Calculated properties

Q: What does DFT (PBE) give for Pb<sub>4</sub>S<sub>3</sub>Se [R-3m, no. 166] (-2.4% uniaxial deformation along [0001], cell otherwise fixed)?
A: The average distance from each atom to its closest neighbor is 2.996 Å, the minimum first-shell coordination distance d<sub>min</sub> of S is 2.985 Å and the longest center-to-vertex distance in the S coordination polyhedron is 2.988 Å.

Q: What does DFT (PBE) give for CaSrTi<sub>2</sub>O<sub>6</sub> (calcium strontium titanium oxide) [Pmm2, no. 25] (+2.25% uniaxial deformation along [100], cell otherwise fixed)?
A: The average distance from each atom to its closest neighbor is 2.022 Å, the minimum first-shell coordination distance d<sub>min</sub> of Ca is 2.424 Å and the longest center-to-vertex distance in the Ca coordination polyhedron is 2.432 Å.

Task: estimate the DFT (PBEsol) result for intermetallic CaIn<sub>2</sub> [P6<sub>3</sub>/mmc, no. 194] ((10-10) in-plane biaxial strain of +1.5%, no out-of-plane cell relaxation).
Answer: average distance from each atom to its closest neighbor 3.024 Å, minimum first-shell coordination distance d<sub>min</sub> of Ca 3.231 Å and longest center-to-vertex distance in the Ca coordination polyhedron 3.876 Å

Task: estimate the DFT (PBEsol) result for Sn<sub>2</sub>Ge<sub>3</sub>Se<sub>2</sub>Te<sub>3</sub> [Cm, no. 8] ((001) in-plane biaxial strain of +3%, no out-of-plane cell relaxation).
Answer: average distance from each atom to its closest neighbor 2.776 Å, minimum first-shell coordination distance d<sub>min</sub> of Sn 2.849 Å and longest center-to-vertex distance in the Sn coordination polyhedron 3.298 Å